DFT (r2SCAN) gives Zn4S3Te [R3m] (-1.5% uniaxial strain along [0001]) a min. optical phonon freq. at Γ (imag. as negative) of 41.38 cm^-1.

DFT (r2SCAN) predicts that Al<sub>5</sub>InN<sub>4</sub>As<sub>2</sub> [R3, rhombohedral] has a min. optical phonon freq. at Γ (imag. as negative) of 103.2 cm^-1, a ⟨ε<sub>∞</sub>⟩ of 6.323 and a zero-frequency electronic refractive index (directional average) of 2.514.

DFT (r2SCAN) predicts that TlSrCsCl<sub>6</sub> [P312, trigonal] has a min. optical phonon freq. at Γ (imag. as negative) of 16.18 cm^-1, a ⟨ε<sub>∞</sub>⟩ of 2.532, a zero-frequency electronic refractive index (directional average) of 1.591 and a birefringence Δn (n<sub>e</sub> − n<sub>o</sub>) of -0.072.

HISS gives SnMn<sub>2</sub> [I4/mmm, tetragonal] (remark: doubtful) a min. optical phonon freq. at Γ (imag. as negative) of 116.6 cm^-1.

GFN1-xTB (tight binding) gives Ge<sub>5</sub>C<sub>3</sub> [Cm, monoclinic] a min. optical phonon freq. at Γ (imag. as negative) of 66.05 cm^-1.

DFT (PBEsol) predicts that Mn2B [I4/mcm] has a min. optical phonon freq. at Γ (imag. as negative) of 243.6 cm^-1.

DFT (r2SCAN) predicts that CuLaSb [P-6m2, hexagonal] (in the LaPtSb lattice) has a min. optical phonon freq. at Γ (imag. as negative) of 46.17 cm^-1.

DFT (r2SCAN) predicts that BeHg6Se5Te2 [R3m] has a min. optical phonon freq. at Γ (imag. as negative) of 13.05 cm^-1.

DFT (PBEsol) gives LiCaAs [I4/mmm, tetragonal] a min. optical phonon freq. at Γ (imag. as negative) of 83.93 cm^-1.

SOGGA11 gives InNiPdCd [F-43m, cubic] a min. optical phonon freq. at Γ (imag. as negative) of 101.5 cm^-1.

rVV10 predicts that SiBr<sub>2</sub>Cl [C2/m, monoclinic] (at p = 0.5 GPa) has a min. optical phonon freq. at Γ (imag. as negative) of 25.20 cm^-1.

DFT (PBEsol) gives C<sub>3</sub>Ge<sub>2</sub>Si [Imm2, orthorhombic] a min. optical phonon freq. at Γ (imag. as negative) of 177.1 cm^-1, a direction-averaged lattice contribution to the thermal conductivity at 300 K of 114.0 W/m-K and an orientation-averaged phonon thermal conductivity at 300 K for isotopically pure material of 142.4 W/m-K.

PET-MAD-S 1.6 (machine-learned potential) gives Cu<sub>2</sub>Sr [I4<sub>1</sub>/amd, tetragonal] a min. optical phonon freq. at Γ (imag. as negative) of 90.68 cm^-1.

DFT (r2SCAN) gives IrPTe [P2<sub>1</sub>3, cubic] a min. optical phonon freq. at Γ (imag. as negative) of 111.3 cm^-1, a direction-averaged lattice contribution to the thermal conductivity at 300 K of 36.11 W/m-K and an orientation-averaged phonon thermal conductivity at 300 K for isotopically pure material of 38.72 W/m-K.

DFT (PBEsol) predicts that In<sub>3</sub>GaP<sub>3</sub>Bi [Cm, monoclinic] has a min. optical phonon freq. at Γ (imag. as negative) of 18.88 cm^-1.

DFT (r2SCAN) predicts that Sc2YAl2N5 [R3m] has a min. optical phonon freq. at Γ (imag. as negative) of 113.2 cm^-1, a ⟨ε<sub>∞</sub>⟩ of 8.122 and a zero-frequency electronic refractive index (directional average) of 2.850.